DFT results

crystal	space group	case	functional	remark	result	lab value
MoNi3	Pm-3n	neutral Mo vacancy, 32-atom cell, Ni-rich	r2SCAN+rVV10	doubtful	ΔE_f 2.98 eV	-
CoNi₂Cu₂Al₅	P4mm	-	r²SCAN	-	heat of formation -0.48 eV/atom	-
HfSSe	-	neutral Hf vacancy defect (next to 2 S and 4 Se) in a sheet, calculated in a cell of 36 atoms	r²SCAN	-	EA 5.04 eV	-
Sn₂Ge₂STe₃	Pm	neutral Te vacancy defect (next to 1 Ge and 2 Sn), supercell size: 32 atoms, reference: pure elements	HSE	doubtful: it includes the strain energy of another functional's geometry	ΔE_f 1.74 eV	-
δ-Al₃Ni₂	-	Ni-site Pt, substitution level 1/12	rSCAN	-	D(E) averaged from about 0.4 eV below to about 0.4 eV above E_F 0.268 states/eV per atom	-
ScMo₂In₄	I4/mmm	-	HISS	-	D(E) averaged from about 0.4 eV below to about 0.4 eV above E_F 0.403 states/eV per atom; arithmetic mean of the Voigt and Reuss shear moduli 64.63 GPa; Hill-averaged Young's modulus 166.3 GPa; elastic stiffness coefficient c11 202.1 GPa; elastic stiffness coefficient c12 120.9 GPa; elastic stiffness coefficient c13 64.66 GPa	-
Ti₅Ge	Cmmm	-	r²SCAN	-	D(E) averaged from about 0.2 eV below to about 0.2 eV above E_F 0.939 states/eV per atom	-
CaRhBi(0 1 0) surface	Pnma	9.3 Å thick film	HSE	doubtful: it includes the strain energy of another functional's geometry	surface energy γ 0.78 J/m²	-
CdClI	P2₁/m	two-dimensional (2D) nanosheet, 3 ML	HSE06+D3	-	EA 3.44 eV	-
Ba6Mg2In	Fmmm	(100) surface, 6.1 Å film	r2SCAN+SOC	doubtful: it includes the strain energy of another functional's geometry	surface energy γ 0.37 J/m²	-
W3Mo2S10	-	neutral W-on-Mo antisite (site 1 of 2) in a sheet, 30-atom cell, from the pure elements	PET-OMat-S+D3(BJ) (machine-learned potential)	-	ΔE_f 0.21 eV	-
RbNaMgO2	-	(001) film, about 9 Å thick (on the ordered crystal's own axes)	MVS	-	EA 1.07 eV	-
SnO₂	-	two-dimensional (2D) nanosheet	HSE	-	calculated widest gap in the density of states around E_F 4.432 eV; calculated HOMO-LUMO gap 4.432 eV	-
Nb₂Ru₆B(1 1 1) surface	Fm3̄m	9.1 Å thick film	r²SCAN	-	average nearest-neighbor distance ⟨d_NN⟩ 2.169 Å; distance between the top and bottom atomic planes of the slab 6.774 Å; shortest nearest-neighbor distance 2.024 Å	-
PtNiCu₂Al₆(0 1 0) surface	Cm	8.3 Å thick film	r²SCAN	-	work function Φ 4.79 eV	-
CoPdNi₂	R3m	-	EAM (force field)	-	V/N 12.2 Å³/atom	-
2H-MoS₂	-	Mo-site Y, substitution level 1/8	rVV10	-	a 3.300 Å; cell parameter along the c axis 12.29 Å; average distance from the dopant site to its 6 nearest neighbors 2.615 Å; relative variation of the volume per atom 4.197 %	-
InAlO₂	R3̄m	-	GGA-PBEsol	-	calculated HOMO-LUMO gap 0.000 eV	-
Sr2In3Bi2	C2/m	-	GGA-PBEsol	-	a 11.60 Å; lattice parameter b 5.224 Å; cell parameter along the c axis 7.434 Å; D_calc 7.151 g/cm^3; average nearest-neighbor distance ⟨d_NN⟩ 3.129 Å; lattice angle β of the conventional cell 104.8 degrees	-
PtNi₇Ge₈	Cm	Ni-site Co (site 4 of 5), substitution level 1/14	HSE	-	D(E) averaged from about 0.4 eV below to about 0.4 eV above E_F 0.217 states/eV per atom	-
SrSnF₆(0 0 1) surface	Fm3̄m	13.1 Å thick film	SCAN+rVV10	doubtful: it includes the strain energy of another functional's geometry	surface energy γ 0.35 J/m²	-
La₃Zn₂Ga	Cmmm	neutral La vacancy defect (next to 4 Ga and 4 Zn), calculated in a cell of 24 atoms	GGA-PBEsol	-	D(E) averaged from about 0.4 eV below to about 0.4 eV above E_F 1.028 states/eV per atom	-
SrAuF₄	I4/mcm	neutral antisite Au on the Sr sublattice, calculated in a cell of 24 atoms	optB88-vdW	-	D(E) averaged from about 0.4 eV below to about 0.4 eV above E_F 0.440 states/eV per atom	-
MgPb₃S₄	R3̄m	-	r²SCAN	-	directional harmonic mean hole mass ⟨1/m_h*⟩⁻¹ 0.214 m₀	-
MgInVCl6	P312	-	optB88-vdW	-	magnetic moment 0.22 μ_B/atom	-
Ba₂TiNbO₆	Fm3̄m	neutral Ba self-interstitial, supercell size: 30 atoms, reference: pure elements	WC	doubtful: it includes the strain energy of another functional's geometry	ΔE_f 10.01 eV	-
FeRu₂B₃	R32	-	RPA@r2SCAN	-	heat of formation -0.19 eV/atom	-
Y₄RuPt₃(1 1 0) surface	P4/mmm	4.8 Å thick film	HSE	-	D(E) averaged from about 0.2 eV below to about 0.2 eV above E_F 0.494 states/eV per atom	-
Cd8SSe2Te5	Pmm2	-	r²SCAN	-	a 4.511 Å; lattice parameter b 18.06 Å; cell parameter along the c axis 6.335 Å	-
Cd3Zn2Se3TeS	Cm	-	PET-OMat-S (machine-learned potential)	-	transverse sound velocity v_t of the polycrystalline aggregate 1.909 km s⁻¹; θ_D^el 210.6 K	-
Cd₄Se₃Te	Amm2	Te-site Sb, substitution level 1/4	HSE	-	ΔE_sub 2.02 eV	-
orthorhombic LaGaO3	Pnma	In substituting for Ga, 1 in 8	HSE	-	calculated widest gap in the density of states around E_F 5.262 eV; calculated HOMO-LUMO gap 5.262 eV	undoped LaGaO3 (orthorhombic perovskite, Pnma): band gap 4.4 eV